When the initial uptake of Mo(CO)6 with no inhibitor on Mo(110), with half a layer of O in threefold hollows (2×1) versus amorphous SiO2 with 4.1 OH per nm² (precursor partial pressure 10 Pa) is calculated with transition-state theory on rev-vdW-DF2//r2SCAN+rVV10 (no better than guessing on published processes) (remark: this method missed its lab check on sticking probabilities; first steps on ideal surfaces, not a film's selectivity; one patch of a glass that a learned potential made; the limits are for a further step that takes 1 s or no time; the slab has a lower form; this approach missed its lab check on selectivity; uptake on O-covered Mo may be too high), the lower limit of log10 of the uptake rate on O-covered Mo over that on SiO2 (150 °C) is 1.5, the lower limit of log10 of the uptake rate on O-covered Mo over that on SiO2 (250 °C) is -1.6, the lower limit of log10 of the uptake rate on O-covered Mo over that on SiO2 (350 °C) is -3.8, the upper limit of log10 of the uptake rate on O-covered Mo over that on SiO2 (150 °C) is 11.6, the upper limit of log10 of the uptake rate on O-covered Mo over that on SiO2 (250 °C) is 10.2 and the upper limit of log10 of the uptake rate on O-covered Mo over that on SiO2 (350 °C) is 9.0.